TlLi2BiCl6 [R-3], at 0.5 GPa
functional: GLLB-SC
computed VBM–CBM gap: 5.32 eV

hafnium sesquioxide [C2/m], +1.5% uniaxial deformation along [010]
functional: HSE06
computed VBM–CBM gap: 0.00 eV

B4BiAsSb2 [Amm2]
functional: evGW0@r2SCAN
computed VBM–CBM gap: 1.01 eV

HfZrSi2O8 [Pm], lattice parameters set to HfZrTi2O8 values
functional: HSE06
computed VBM–CBM gap: 5.14 eV

CaLa3Pt2Si2 [P-1]
functional: HSE06
computed VBM–CBM gap: 0.00 eV

Sn5CdSe6 [C2/m], lattice parameters set to Sn5GeSe6 values
functional: PBEsol
computed VBM–CBM gap: 0.00 eV

BaSrAl4S4Se4 [C222]
functional: r2SCANh
computed VBM–CBM gap: 4.44 eV

chalcopyrite magnesium silicon phosphide
functional: DD-PBE0
computed VBM–CBM gap: 1.92 eV
expt.: band gap = 2.03 eV (chalcopyrite, 298 K, pseudodirect, E perpendicular to c, photoconductivity)

Ni3Ag6InSb [Cm], +0.5% uniaxial deformation along [010]
functional: PBEsol
computed VBM–CBM gap: 0.00 eV

Cr2RhPt [Cmmm]
functional: TM
remark: not the ground state; doubtful
computed VBM–CBM gap: 0.00 eV

Sn4Ge2S3Te3 [Pm]
functional: LDA
computed VBM–CBM gap: 0.00 eV

epsilon1-copper germanide, ε = +2% along [100], all other strain components zero
functional: r²SCAN
computed VBM–CBM gap: 0.00 eV

C5N4 [R3c], shear strain of +4.5% between the [1-100] and [11-20] directions
functional: DD-RSH-CAM
computed VBM–CBM gap: 10.18 eV

C18H10Cl2N2O4 [P21/c], at 1.5 GPa
functional: HSE06+D3(BJ)
computed VBM–CBM gap: 0.00 eV

Al2SSe2 [Cc], +0.5% uniaxial deformation along [001]
functional: HSE06
computed VBM–CBM gap: 3.70 eV

Zn2Al2S2Se3 [P-3m1]
functional: HSE06+D3(BJ)
computed VBM–CBM gap: 1.23 eV